Calculated properties

Calculations on GaSb [F-43m] (uniaxial strain εzz, z ⊥ (111), εxx = εyy = εxy = 0) with DFT-r2SCAN (remark: not checked against measurements) yield a uniaxial-strain ideal strength σ_ideal at the first Cauchy stress maximum of 9.64 GPa, an engineering tensile strain at peak stress of 15 % and an ideal strength divided by the uniaxial-strain modulus of 0.087.
With RPBE, we obtain for CoAl [Pm-3m] (uniaxial strain εzz, z ⊥ (111), εxx = εyy = εxy = 0) (remark: not checked against measurements) a uniaxial-strain ideal strength σ_ideal at the first Cauchy stress maximum of 29.2 GPa and an engineering tensile strain at peak stress of 27 %.
With DFT-PBEsol, we obtain for BAs [F-43m] (uniaxial strain εzz, z ⊥ (100), εxx = εyy = εxy = 0) (remark: not checked against measurements) a uniaxial-strain ideal strength σ_ideal at the first Cauchy stress maximum of 49.6 GPa and an engineering tensile strain at peak stress of 33 %.